DFT results

Compound  Space group  System  Method  Remark  Result
barium gallium oxide (BaGa12O19)  P6_3mc  -  r²SCAN  -  mean atomic volume 10 Å^3/atom
Ca2PdO4  Pbam  -  r²SCAN  -  mean atomic volume 12 Å^3/atom
orthorhombic YLaO3  Pnma  -  r²SCAN  without LO-TO splitting  highest optical phonon frequency at Γ 608 cm^-1
Mg18LuLiSe16S4  P4/m  -  r2SCAN+rVV10  -  density 4.21 g cm⁻³; decomposition energy ΔEd (compound minus competing phases) 15 meV atom⁻¹; energy of cohesion 3.90 eV/atom
ordered Hf0.5Ti0.5Ru  Fm-3m  -  r²SCAN  -  mean atomic volume 16 Å^3/atom
lutetium tungsten oxide (Lu2WO6)  P2/c  (013) facet  r²SCAN  -  surface energy γ 1.0 J m⁻²
Ni2PO4F  P2_1/c  -  r2SCAN+U  -  net magnetic moment μ 0.0 μB/atom
LiZn14Pd4AlO20  P-42m  -  r²SCAN  -  heat of formation -1.5 eV/atom
barium technetium boride (BaTc2B2)  I4/mmm  -  GGA-PBEsol  -  compression modulus 89 GPa
molybdenum boride (Mo8B3)  P4  (001) facet  r²SCAN  -  surface energy γ 2.8 J m⁻²
Bi2SeS2  Pnma  -  r2SCAN+rVV10  -  modulus of elasticity in shear 12 GPa; E 33 GPa
magnesium vanadium oxide (Mg2VO3)  P-3m1  -  r²SCAN  -  mean atomic volume 9 Å^3/atom